Within r²SCAN+rVV10, an unsupported 8-cation-layer (011) slab cleaved from ferroelectric o-ZrO2 (Pca21) (clean slab at -1.5% equibiaxial strain, polar axis along [001], surfaces named for the initial (as-cut) polarization direction) (remark: not checked against measurements; the film left that phase as it relaxed, and what it became depends on the search) is found to have an average metal–oxygen bond distance for O bonded to 3 cations at the negatively poled surface of 2.14 Å and a mean QTAIM charge of O coordinated by 3 cations at the negative-polarization surface of -1.32 e.